DFT results

crystal & space group & theory & volume [Å³/atom] \\
\hline
VMo₄ & Fmmm & GGA-PBE & 15.3 \\